Crystal & Case & Functional & Remark & ⁶³Cu NQCC (eQV_zz/h) [MHz] \\
\hline
zincite (zinc oxide) & Cu$_{Zn}$-Ga$_{Zn}$ pair, charge +1, spin 1/2, about C1 symmetry, nucleus: Cu with 4 O at 1.91 to 2.20 Å, part of the defect and with the most spin & r²SCAN on HSE06 geometries & not checked against measurements & 100 \\